Simulation summary

| Crystal | Space group | System | Functional | Remark | Result |
|---|---|---|---|---|---|
| AlN | - | aluminum-site tantalum, total magnetic moment 0 μB for q = +2 and 1 μB for q = +1 | DD-r2SCAN | - | ΔQ in the one-dimensional configuration coordinate diagram (+2/+1) 1.94 amu^½ Å; maximum atomic displacement between charge states +2 and +1 0.12 Å |
| cubic diamond (C) | - | arsenic-vacancy complex, total magnetic moment 2 μB for q = +1 and 1 μB for q = 0 | r2SCAN | - | ΔQ in the one-dimensional configuration coordinate diagram (+1/0) 0.19 amu^½ Å; maximum atomic displacement between charge states +1 and 0 0.02 Å |
| BN | F-43m | Mg on B's site, net spin 2 μB at charge +1 and 1 μB at charge 0 | HISS | - | ΔQ in the one-dimensional configuration coordinate diagram (+1/0) 1.02 amu^½ Å; maximum atomic displacement between charge states +1 and 0 0.11 Å |
| β-Si3N4 | P63/m | antisite silicon on the nitrogen sublattice paired with silicon-site magnesium, N site, CN = 3 (Si), d_avg = 1.74 Å, M = 1 μB (q = -2), 0 μB (q = -3) | DD-r2SCAN | the pair isn't bound at some charges | ΔQ in the one-dimensional configuration coordinate diagram (-2/-3) 2.52 amu^½ Å; maximum atomic displacement between charge states -2 and -3 0.26 Å |
| interstitial H near the HfO2/Ga-terminated GaAs(001) interface | - | 4.4 Å into the amorphous HfO2 from interface 2, the lower cation-terminated (001) face of GaAs against HfO2, bonded to 1 O at charge +1, bonded to 2 Hf at charge -1 | HSE06 | one site in one model; one charge is only metastable; includes a wider rearrangement of the stack; this method missed its lab check; includes rebonding | ΔQ = (Σ mi ΔR_i²)^½ between charge states +1 and -1 31.3 amu^½ Å |
| 3C-SiC | - | carbon-site fluorine, total magnetic moment 1 μB for q = +2 and 0 μB for q = +1 | HSE06 | - | ΔQ in the one-dimensional configuration coordinate diagram (+2/+1) 4.38 amu^½ Å; maximum atomic displacement between charge states +2 and +1 0.71 Å |
| α-Al2O3 | R-3c | N on O's site next to a vacancy of O, net spin 1 μB at charge +2 and 0 μB at charge +1, in a metastable form at charge +1 | r2SCAN | - | ΔQ in the one-dimensional configuration coordinate diagram (+2/+1) 1.59 amu^½ Å; maximum atomic displacement between charge states +2 and +1 0.15 Å |
| monoclinic HfO2 | - | vacancy on the oxygen sublattice paired with hafnium-site barium, O site, CN = 3 (Hf), d_avg = 2.08 Å, M = 1 μB (q = +1), 0 μB (q = 0) | r2SCAN | one charge is never the lowest (negative U) | ΔQ in the one-dimensional configuration coordinate diagram (+1/0) 2.72 amu^½ Å; maximum atomic displacement between charge states +1 and 0 0.24 Å |